La2Ag2Al3 [C2/m], Ni substituting for Al (5-fold site), 1 in 12 by DFT (r2SCAN) => electronic density of states near the Fermi level (within about 0.4 eV) 0.597 states/eV per atom
Ti2Sn [P63/mmc], Zr substituting for Ti (14-fold site), 1 in 24 by DFT (r2SCAN) => electronic density of states near the Fermi level (within about 0.4 eV) 0.769 states/eV per atom
TaSn₃S₄Se₄ [Pm], Se-site Cl (Cl_Se) (site 1 of 3), 1 in 8 by rVV10 => electronic density of states near the Fermi level (within about 0.4 eV) 0.293 states/eV per atom
Ti₂TaNbC₃ [R3m], neutral vacancy on the Ta sublattice (V_Ta), 28-atom cell by DFT (r2SCAN) => electronic density of states near the Fermi level (within about 0.4 eV) 0.487 states/eV per atom
Hf₃TaMn₄ [P4/mmm], Ta-site Bi (Bi_Ta), 1 in 4 by MS0 => electronic density of states near the Fermi level (within about 0.4 eV) 0.754 states/eV per atom, near-EF spin polarization -44.68 %, maximum local spin moment 0.769 μB
SrLaAuGe [F4̄3m], Ge-site Al (Al_Ge), 1 in 8 by DFT-PBEsol => electronic density of states near the Fermi level (within about 0.4 eV) 0.374 states/eV per atom
NbRu2Al [Fm-3m], Bi substituting for Nb, 12.5% Bi by hybrid DFT (HSE06) => electronic density of states near the Fermi level (within about 0.4 eV) 0.023 states/eV per atom
La₃RhPt₂In₃ [P31m], In-site Sn (Sn_In), 1 in 9 by DFT-PBEsol => electronic density of states near the Fermi level (within about 0.4 eV) 0.688 states/eV per atom